DFT results

amorphous HfO2 film with TiN(001) top and bottom electrodes and 5.2 × 10¹⁴ cm⁻² of extra oxygen, N atom (bonded to 5 Ti at 2.06 to 2.10 Å; 3.0 Å from the defect's centre; 4.3 Å into the electrode from the electrode's other outer plane) at an N vacancy (4.3 Å into the electrode from the electrode's outer plane) in a stack / PBEsol ΔSCF on r2SCAN geometries (remark: atoms' shifts narrowly missed their lab check; one small model of the interface; the stack has a lower, rebuilt form; includes a wider rearrangement of the stack) / N 1s chemical shift relative to the same atom in the absence of the defect: -0.65 eV / initial-state term of ΔEB(N 1s) relative to the same atom in the defect-free model: -0.54 eV / final-state (screening) contribution to the N 1s binding energy shift relative to the same atom in the defect-free structure: -0.11 eV
Al2O3/Al0.25Ga0.75N(0001) stack, N atom (bonded to 2 Al at 1.92 to 1.99 Å and 2 Ga at 1.94 to 1.96 Å; 3.2 Å from the defect's centre; 0.8 Å into the Al0.25Ga0.75N from the interface at the N face (000-1) of Al0.25Ga0.75N) at an N dangling bond (backed by three Ga) with O in place of the N (charge 0; 1.2 Å into the Al0.25Ga0.75N from the interface at the N face (000-1) of Al0.25Ga0.75N) in a stack / PBEsol ΔSCF on HSE06 geometries (remark: atoms' shifts narrowly missed their lab check; one small model of the interface; the glass has partly ordered) / N 1s XPS chemical shift relative to the average binding energy inside defect-free Al0.25Ga0.75N: 0.05 eV / N 1s initial-state shift with respect to the average binding energy in the interior of the Al0.25Ga0.75N without the defect: -0.08 eV / final-state contribution to the N 1s binding-energy shift relative to the mean line inside defect-free Al0.25Ga0.75N: 0.13 eV
SH/H-terminated Ge(100)-(2×1) (one of each per dimer, all SH on the same side of the dimer row), N atom (in C6H18HfN3; bonded to 2 C and Hf; one of 3 alike) of the adsorbed product of the step S-H* + Hf(NMe2)4 → S-Hf(NMe2)3* + HNMe2, adsorbed at an areal density of 0.78/nm² / r2SCAN ΔSCF on r2SCAN+rVV10 geometries (remark: not checked against measurements; the product may have lower forms) / shift of the nitrogen 1s binding energy from that of nitrogen bonded to 2 C and one Hf in tetrakis(dimethylamino)hafnium vapour: -0.05 eV / N 1s BE shift due to initial-state effects, relative to N with bonds to 2 C and Hf in Hf(NMe2)4 vapor: 1.09 eV / N 1s BE shift, final-state part (ref. N bonded to 2 C and Hf in TDMAH gas): -1.14 eV
OH-terminated amorphous HfO2 (6.7 OH nm⁻²), N atom (in C12H29N3Ta; bonded to 2 C and Ta; one of 2 alike) of the adsorbed product of the step O-H* + Ta(NtBu)(NEt2)3 → O-Ta(NtBu)(NEt2)2* + HNEt2, adsorbed at an areal density of 0.84/nm² / r2SCAN ΔSCF on r2SCAN+rVV10 geometries (remark: not checked against measurements; one small patch, and a learned potential made the glass; the product may have lower forms) / N 1s core-level shift relative to N bonded to 2 C and Ta in gas-phase Ta(NtBu)(NEt2)3: -1.03 eV / initial-state part of the N 1s shift (relative to N bonded to 2 C and Ta in gaseous Ta(NtBu)(NEt2)3): -0.38 eV / final-state (screening) part of the N 1s shift (relative to N bonded to 2 C and Ta in gaseous Ta(NtBu)(NEt2)3): -0.65 eV
hydroxylated monoclinic ZrO2(-111) surface (4.5 bridging OH/nm²), N atom (bonded to H, C and N; donating an H bond to O) of intact adsorbed 1,2,4-triazole, adsorbed at an areal density of 0.75/nm² / HSE06 ΔSCF on r2SCAN+rVV10 geometries (remark: not checked against measurements) / core-level N 1s binding-energy shift (relative to N bonded to H, C and N in gaseous triazole): -1.39 eV
Al1 N1, nearest-neighbor V(N)–Li(Al) pair, charge -1, atom: N with 3 Al at 1.82 to 1.83 Å and 1 Li at 1.97 Å, 2.0 Å from the defect / HSE06 ΔSCF on r2SCAN geometries (remark: such values missed their lab check) / N 1s core-level shift relative to the perfect crystal: -1.64 eV
clean p(2×2)-reconstructed Si0.5Ge0.5(100) surface with asymmetric dimers, N atom (bonded to 2 C and Hf, and to Si of the surface; one of 2 alike) of intact adsorbed Hf(NMe2)4, adsorbed at an areal density of 0.82/nm² / PBEsol ΔSCF on r2SCAN+rVV10 geometries (remark: not checked against measurements; one random arrangement of the alloy; a bond of the surface opens) / shift of the nitrogen 1s binding energy from that of nitrogen bonded to 2 C and one Hf in tetrakis(dimethylamino)hafnium vapour: 1.15 eV
fully strained Al0.25Ga0.75N epilayer on GaN(0001), N atom (bonded to 1 Al at 1.90 Å and 3 Ga at 1.94 to 1.98 Å; 3.2 Å from the defect's centre; 1.0 Å into the Al0.25Ga0.75N from the interface at the Ga face (0001) of GaN) at an N vacancy (charge +1; 1.0 Å into the Al0.25Ga0.75N from the interface at the Ga face (0001) of GaN) in a stack / r2SCAN ΔSCF on HSE06 geometries (remark: atoms' shifts narrowly missed their lab check; one small model of the interface; the alloy is an ordered stand-in) / N 1s chemical shift relative to the same atom in the absence of the defect: 0.39 eV
h-BN (space group P63/mmc), nearest-neighbor V(N)–B(N) pair, at the measured lattice, charge +1, atom: N with 3 B at 1.37 to 1.49 Å, 2.5 Å from the defect / HSE06 ΔSCF on r2SCAN geometries (remark: such values missed their lab check) / N 1s core-level shift relative to the perfect crystal: 1.71 eV
Ga1 N1, nearest-neighbor Ca(Ga)–B(Ga) pair, charge -1, atom: N with 1 B at 1.46 Å, 2 Ga at 1.94 Å and 1 Ca at 2.28 Å, 1.5 Å from the defect / HSE06 ΔSCF on r2SCAN geometries (remark: such values missed their lab check) / N 1s core-level shift relative to the perfect crystal: -0.71 eV
OH-terminated anatase TiO2(001) (4.7 terminal OH nm⁻²), N atom (bonded to 3 H, and to Ti of the surface) of intact adsorbed NH3, adsorbed at an areal density of 0.78/nm² / HSE06 ΔSCF on r2SCAN+rVV10 geometries (remark: not checked against measurements; the real surface's full reconstruction is left out; at best metastable, as a reacted form is lower) / N 1s binding energy shift relative to N bonded to 3 H in gas-phase NH3: 0.47 eV
clean (110) surface of InP, N atom (in C2H6N; bonded to 2 C, and to P of the surface) of reacted Sn(NMe2)4 (split into C6H18N3Sn (on In) and C2H6N (on P)), adsorbed at an areal density of 0.68/nm² / r2SCAN ΔSCF on r2SCAN+rVV10 geometries (remark: not checked against measurements; other products may be lower) / N 1s core-level shift (CLS) referenced to N with 2 C and one Sn as bonded neighbors in the isolated Sn(NMe2)4 molecule: 0.40 eV / initial-state N 1s CLS (ref.: N bonded to 2 C and Sn in gas-phase Sn(NMe2)4): 1.91 eV / final-state component of the N 1s XPS shift relative to N with 2 C and Sn neighbors in gaseous tetrakis(dimethylamido)tin: -1.51 eV
GaN/SiO2 heterostructure formed on the polar surfaces of GaN, N atom (bonded to 1 Ge at 1.87 Å and 3 Ga at 1.97 to 2.02 Å; bonded to the added Ge; 1.4 Å into the GaN from the interface at the Ga face (0001) of GaN) at a Ga dangling bond (backed by three N) with Ge in place of the Ga (charge +1; spin moment 1 μB; 0.7 Å into the GaN from the interface at the Ga face (0001) of GaN) in a stack / PBEsol ΔSCF on HSE06 geometries (remark: atoms' shifts narrowly missed their lab check; one small model of the interface; the mean of any spin-split line) / N 1s XPS chemical shift relative to the average binding energy inside defect-free GaN: 0.52 eV
clean W(110) surface, N atom (bonded to 2 H and C, and to W of the surface) of intact adsorbed BuNH2, adsorbed at an areal density of 0.88/nm² / PBEsol ΔSCF on r2SCAN+rVV10 geometries (remark: not checked against measurements) / core-level N 1s binding-energy shift (relative to N bonded to 2 H and C in gaseous BuNH2, after adding the adsorbate-free surface's work function): 0.14 eV
Ru(0001)-(1×1)-H with H in all fcc hollows, N atom (bonded to H, C and Si; one of 2 alike) of intact adsorbed SiH2(NHtBu)2, adsorbed at an areal density of 0.63/nm² / PBEsol ΔSCF on r2SCAN+rVV10 geometries (remark: not checked against measurements; at best metastable, as a reacted form is lower) / core-level N 1s binding-energy shift (relative to N bonded to H, C and Si in gaseous SiH2(NHtBu)2, after adding the adsorbate-free surface's work function): -0.71 eV
(0001) surface of β-Si3N4 with NH2 and NH coverages of 6.0 and 6.0 nm⁻², N atom (in C6H18HfN3; bonded to 2 C and Hf; accepting an H bond from N; one of 3 alike) of the adsorbed product of the step N-H* + HfCp(NMe2)3 → N-Hf(NMe2)3* + CpH, adsorbed at an areal density of 0.67/nm² / r2SCAN ΔSCF on r2SCAN+rVV10 geometries (remark: not checked against measurements; the product may have lower forms) / core-level N 1s binding-energy shift relative to N bonded to 2 C and Hf in gaseous HfCp(NMe2)3, a mean over 3 such atoms: -1.54 eV / initial-state effect on the N 1s CLBE shift, referenced to N bonded to 2 C and Hf in HfCp(NMe2)3 vapor, mean over 3 such atoms: -0.78 eV / final-state (screening) part of the N 1s shift relative to N bonded to 2 C and Hf in gaseous HfCp(NMe2)3, a mean over 3 such atoms: -0.76 eV
F-terminated amorphous SiO2 (4.1 F nm⁻²), N atom (bonded to 2 C and Mo) of intact adsorbed Mo(NtBu)2(NMe2)2, adsorbed at an areal density of 0.69/nm² / r2SCAN ΔSCF on r2SCAN+rVV10 geometries (remark: not checked against measurements; one small patch, and a learned potential made the glass; the surface is metastable, as it has a lower form) / shift in N 1s binding energy relative to N bonded to 2 C and Mo in the gas-phase Mo(NtBu)2(NMe2)2 molecule: 0.88 eV / initial-state part of the N 1s shift (relative to N bonded to 2 C and Mo in gaseous Mo(NtBu)2(NMe2)2): 1.61 eV / final-state (screening) part of the N 1s shift (relative to N bonded to 2 C and Mo in gaseous Mo(NtBu)2(NMe2)2): -0.73 eV
Si(100)-(2×1), with one F on each dimer atom, N atom (bonded to 2 C and Ta; one of 4 alike) of intact adsorbed Ta(NMe2)5, coverage 0.85 per nm² / PBEsol ΔSCF on r2SCAN+rVV10 geometries (remark: not checked against measurements; at best metastable, as a reacted form is lower) / N 1s binding energy shift with respect to N bonded to 2 C and Ta in gaseous pentakis(dimethylamido)tantalum, average of 5 such atoms: 0.89 eV
amorphous SiO2 film with TiN(001) top and bottom electrodes and 1.7 × 10¹⁴ cm⁻² of extra oxygen, N atom (bonded to 5 Ti at 2.04 to 2.11 Å; 2.1 Å from the defect's centre; 2.2 Å into the electrode from the electrode's outer plane) at a Ti vacancy (in the electrode's outer plane) in a stack / LAK ΔSCF on r2SCAN geometries (remark: atoms' shifts narrowly missed their lab check; one small model of the interface) / N 1s chemical shift relative to the same atom in the absence of the defect: -0.75 eV
0.25 ML O(fcc)/Ir(111)-(2×2), N atom (bonded to 2 C and Si, and to Ir of the surface) of intact adsorbed SiH3(NMe2), adsorbed at an areal density of 0.98/nm² / PBEsol ΔSCF on r2SCAN+rVV10 geometries (remark: not checked against measurements; at best metastable, as a reacted form is lower) / core-level N 1s binding-energy shift (relative to N bonded to 2 C and Si in gaseous SiH3(NMe2), after adding the adsorbate-free surface's work function): 0.48 eV
clean (001) face of TiSi2 in the C54 structure, N atom (bonded to 2 C and Ti, and to Ti of the surface; one of 2 alike) of intact adsorbed Ti(NMe2)4, adsorbed at an areal density of 0.64/nm² / r2SCAN ΔSCF on r2SCAN+rVV10 geometries (remark: not checked against measurements; the thin slab distorts; the surface is metastable, as it has a lower form; partly dissociated, with a bond stretched by over 18%) / N 1s BE shift vs. N bonded to 2 C and Ti in Ti(NMe2)4(g) (adsorbate-free surface WF added): -0.99 eV / initial-state part of the N 1s shift (relative to N bonded to 2 C and Ti in gaseous Ti(NMe2)4, after adding the adsorbate-free surface's work function): 1.05 eV / final-state (screening) part of the N 1s shift (relative to N bonded to 2 C and Ti in gaseous Ti(NMe2)4, after adding the adsorbate-free surface's work function): -2.04 eV
clean Cu(111) surface, N atom (in a molecule with no bond to the surface; bonded to H and 2 C) of intact adsorbed pyrrole, adsorbed at an areal density of 1.14/nm² / r2SCAN ΔSCF on r2SCAN+rVV10 geometries (remark: not checked against measurements; a charge-transfer final state, so the main line may lie higher) / core-level N 1s binding-energy shift (relative to N bonded to H and 2 C in gaseous pyrrole, after adding the adsorbate-free surface's work function): -0.82 eV / final-state (screening) part of the N 1s shift (relative to N bonded to H and 2 C in gaseous pyrrole, after adding the adsorbate-free surface's work function): -2.62 eV
SiO2-on-Si3N4 structure, N atom (bonded to 3 Si at 1.77 to 1.81 Å; 4.6 Å from the defect's centre; 5.2 Å into the amorphous Si3N4 from the other interface) at an N vacancy (charge 0; spin moment 1 μB; 6.2 Å into the amorphous Si3N4 from the interface) in a stack / HSE06 ΔSCF (remark: atoms' shifts narrowly missed their lab check; one small model of the interface; the mean of any spin-split line) / N 1s chemical shift relative to the same atom in the absence of the defect: 0.26 eV
Al0.25Ga0.75N/Si3N4 heterostructure formed on the polar surfaces of Al0.25Ga0.75N, N atom (bonded to 2 Si at 1.74 to 1.75 Å and 1 Al at 1.90 Å; 0.0 Å from the defect's centre; 1.1 Å into the amorphous Si3N4 from the interface at the metal face (0001) of Al0.25Ga0.75N) at an N dangling bond (backed by two Si and one Al) (charge -1; 1.1 Å into the amorphous Si3N4 from the interface at the metal face (0001) of Al0.25Ga0.75N) in a stack / PBEsol ΔSCF on HSE06 geometries (remark: atoms' shifts narrowly missed their lab check; one small model of the interface; includes this model's interface dipole) / N 1s XPS chemical shift relative to the average binding energy inside defect-free Al0.25Ga0.75N: -1.04 eV / N 1s initial-state shift with respect to the average binding energy in the interior of the Al0.25Ga0.75N without the defect: -1.52 eV / final-state contribution to the N 1s binding-energy shift relative to the mean line inside defect-free Al0.25Ga0.75N: 0.48 eV
pristine CoSi2(111) terminated by a complete Si–Co–Si triple layer, N atom (bonded to 2 C and Ta; N-C 1.45 to 1.46 Å, N-Ta 1.98 Å) of intact adsorbed Ta(NMe2)5, adsorbed at an areal density of 0.91/nm² / PBEsol ΔSCF on r2SCAN+rVV10 geometries (remark: not checked against measurements; at best metastable, as a reacted form is lower; the hole is probably overscreened in this small cell; a charge-transfer final state, so the main line may lie higher) / core-level N 1s binding-energy shift (relative to N bonded to 2 C and Ta in gaseous Ta(NMe2)5, a mean over 5 such atoms, after adding the adsorbate-free surface's work function): 1.43 eV
clean Ta(110) surface, N atom (bonded to H and 2 Si, and to Ta of the surface) of intact adsorbed SiMe3(NHSiMe3), adsorbed at an areal density of 0.81/nm² / RPBE ΔSCF on r2SCAN+rVV10 geometries (remark: not checked against measurements) / core-level N 1s binding-energy shift (relative to N bonded to H and 2 Si in gaseous SiMe3(NHSiMe3), after adding the adsorbate-free surface's work function): 0.49 eV
bare zinc-blende ZnS(110), N atom (bonded to 2 C, and to Zn of the surface) of intact adsorbed pyridine, adsorbed at an areal density of 0.82/nm² / PBEsol ΔSCF on r2SCAN+rVV10 geometries (remark: not checked against measurements; less sure, as electrons probably drifted into a level that the hole pulls down) / CLS of N 1s relative to N bonded to 2 C in pyridine vapour: 0.56 eV
TiN(111) with a complete O monolayer at the would-be N positions and 1/3 ML of H bound to O, N atom (in C8H27HfN4; bonded to H, 2 C and Hf; donating an H bond to O; one of 3 alike) of reacted Hf(NMe2)4 (turned into C8H27HfN4 (with H3 from the slab, on O)), adsorbed at an areal density of 0.62/nm² / r2SCAN ΔSCF on r2SCAN+rVV10 geometries (remark: not checked against measurements; an idealized termination; other products may be lower; the hole is probably overscreened in this small cell) / BE(N 1s) + Φ(adsorbate-free surface) − BE(N 1s, N bonded to 2 C and Hf in Hf(NMe2)4 gas): 1.50 eV / final-state (screening) part of the N 1s shift (relative to N bonded to 2 C and Hf in gaseous Hf(NMe2)4, after adding the adsorbate-free surface's work function): -1.27 eV
hydroxylated (111) surface of bixbyite-type In2O3 with a bridging OH coverage of 3.4 nm⁻², N atom (in C9H17N2Zr; bonded to 2 C and Zr) of the adsorbed product of the step O-H* + ZrCp(NMe2)3 → O-Zr(C5H5)(NMe2)2* + HNMe2, adsorbed at an areal density of 0.56/nm² / PBEsol ΔSCF on r2SCAN+rVV10 geometries (remark: not checked against measurements; the product may have lower forms) / ΔEB N 1s relative to ZrCp(NMe2)3 in the gas phase, N with 2 C and Zr neighbours, averaged over 3 atoms: -0.28 eV
bare θ-TaN(0001), ending in Ta, N atom (in C2H6N; bonded to 2 C, and to 3 Ta of the surface) of reacted SiMe2(NMe2)2 (split into C4H12NSi (on Ta) and C2H6N (on Ta)), coverage 1.12 per nm² / RPBE ΔSCF on r2SCAN+rVV10 geometries (remark: not checked against measurements; the surface is metastable, as it has a lower form; other products may be lower) / work-function-corrected N 1s BE shift (adsorbate-free surface Φ added) relative to N bonded to 2 C and Si in gas-phase Me2Si(NMe2)2: 0.78 eV
Ga1 P1, nearest-neighbor Te(P)–N(P) pair, charge +1, atom: N with 4 Ga at 2.01 to 2.07 Å, part of the defect / HSE06 ΔSCF on r2SCAN geometries (remark: such values missed their lab check; one k-point can split like atoms by about 0.3 eV) / N 1s binding energy minus that of nitrogen substituting for phosphorus in charge state 0: 0.34 eV
clean Mo(110) surface, N atom (bonded to 3 C and Al) of intact adsorbed AlH3(NMe3), adsorbed at an areal density of 0.89/nm² / PBEsol ΔSCF on r2SCAN+rVV10 geometries (remark: not checked against measurements; at best metastable, as a reacted form is lower; the hole is probably overscreened in this small cell) / core-level N 1s binding-energy shift (relative to N bonded to 3 C and Al in gaseous AlH3(NMe3), after adding the adsorbate-free surface's work function): 0.17 eV